[r²SCAN] amorphous Ga-Zn oxide (Ga:Zn = 5:1), O atom (neighbours Ga at 1.81 Å (which has 4 O), Ga at 1.86 Å (5 O), Ga at 2.29 Å (4 O); 2.44 Å from the defect) at interstitial H (charge -1; as H on metal; nearest metals Zn at 1.7 Å, Ga at 1.7 Å, Zn at 3.1 Å, Ga at 3.2 Å and Zn at 3.2 Å) (remark: such values missed their lab check; a learned potential made the glass; usually not the lowest form at this charge; includes a lasting rearrangement of the glass): quadrupole coupling C_Q of ¹⁷O = 5.20 MHz, field-gradient asymmetry η = 0.75
[PBEsol on HSE06 geometries] baddeleyite-type HfO₂, Cu(Hf), charge -2, spin 1/2, about C1 symmetry, nucleus: O with 1 Cu at 1.93 Å and 2 Hf at 2.01 to 2.08 Å, 1.93 Å from the atom with the most spin: isotropic ¹⁷O hyperfine coupling a = -43.6 MHz, axial ¹⁷O hyperfine coupling b (A∥ = a + 2b) = -15.8 MHz, quadrupole coupling eQVzz/h of ¹⁷O = -2.75 MHz, net spin on the atom (in its Voronoi cell) = 0.098 electrons
[transition-state theory on rev-vdW-DF2//r2SCAN+rVV10] TiN(100) (clean surface), reaction Mo(NMe2)4 → C8H23MoN4* + H* (by C-H scission, on the surface's metal atoms; Mo(NMe2)4 = tetrakis(dimethylamido)molybdenum) at a full inhibitor layer of butanethiol (bound by BuSH → C4H9S* + ½ H2; 5.6 per nm²), 1.78 nm² periodic slab, gas held at 10 Pa (remark: not checked against measurements; from a constrained structure, not a true saddle; its electronic state is in doubt; the reference layer relaxed to a lower form; with estimated vibrations): Arrhenius activation energy of the reaction from the adsorbed state (250 °C) = 6.47 eV, log10 of the rate constant of the reaction from the adsorbed state in s⁻¹ (250 °C) = -54.3, log10 of the reaction probability per collision (250 °C) = -68.6
[r²SCAN] a-InGaZnO₄ (cooling rate 3 K/ps), Zn atom (bonded to 4 O; 2.89 Å from the defect) at an O vacancy holding one H (charge -1; as H on metal; the missing O was bonded to 3 In; nearest metals In at 1.9 Å, In at 1.9 Å, In at 2.0 Å, Zn at 2.9 Å and Ga at 3.5 Å) (remark: such values missed their lab check; a learned potential made the glass; metals trap two of the electrons, and in HSE06 such forms are almost never as stable as charge +1; includes a lasting rearrangement of the glass): quadrupole coupling C_Q of ⁶⁷Zn = 18.9 MHz, field-gradient asymmetry η = 0.73
[r²SCAN] non-crystalline In–Ga–Zn oxide with [In]:[Ga]:[Zn] = 4:2:3, Zn atom (bonded to 4 O; 2.90 Å from the defect) at interstitial H (charge -1; as a hydroxyl; nearest metals Zn at 2.5 Å, In at 2.5 Å, In at 2.5 Å, In at 2.7 Å and Zn at 2.9 Å) (remark: such values missed their lab check; a learned potential made the glass; it may ionize in a larger cell; metals trap two of the electrons, and in HSE06 such forms are almost never as stable as charge +1; the sign means little, as η is near 1): quadrupole coupling C_Q of ⁶⁷Zn = -11.9 MHz, field-gradient asymmetry η = 0.90
[r2SCAN+rVV10] S substituting for N at the 180° domain wall on (101̄0) in wurtzite AlN, zigzag inversion domain boundary (IDB*), charge state q = +1, one defect per 93 Å² of wall (remark: not checked against measurements; a deeper place may be missing; uncorrected for its images' field, which can attract the wall): binding energy to the wall (positive if they attract) = 0.079 eV
[ωB97M-V//PBE0-D3(BJ)] gas-phase reaction AlH3(CO) → AlH3 + CO (remark: this method missed its lab check): bond dissociation enthalpy at 298 K = 40.8 kJ/mol, Gibbs energy of reaction at 298 K and 1 bar = 5 kJ/mol, Gibbs energy of reaction at 500 K and 1 bar = -20 kJ/mol, Gibbs energy of reaction at 700 K and 1 bar = -43 kJ/mol
[r2SCAN + Landauer transport] fcc Cu(001)/N (7 atoms/nm²)/fcc Cu(001) interface, stacking from bottom to top, close-packed rows parallel (remark: this method missed its lab check on sharp joins of pure metals; an idealized interface): specific resistance = 1.15 fΩ m², mean electron reflection probability = 56.1 %, Landauer conductance per area = 0.4880 ×10¹⁵ S/m²